Calculations on an In atom (bonded to 3 N of the surface) of reacted InMe3 (split into In (on N) and 3 × CH3 (on Si)) on β-Si₃N₄ (0001) surface without adsorbates (adsorbed at an areal density of 0.67/nm²) with r2SCAN+rVV10 (remark: the surface is metastable, as it has a lower form; other products may be lower) yield a r(In_ads–N_surf) of 2.15 angstrom and a height above the topmost non-hydrogen atom of the adsorbate-free surface of -0.3 angstrom.